HfMoN2 (P-6m2)
functional: PET-OMat-S (machine-learned potential)
cell volume per atom: 11 Å³ per atom

TaWSe2Te2 (P-6m2)
functional: rev-vdW-DF2
cell volume per atom: 24 Å³ per atom

Mn2AuIn (P4/mmm)
functional: MACE-MPA-0 (machine-learned potential)
cell volume per atom: 17 Å³ per atom

ZrTiWSi6 (P2, no. 3), -0.75% biaxial strain in the (001) plane
functional: DFT-PBEsol
cell volume per atom: 14 Å³ per atom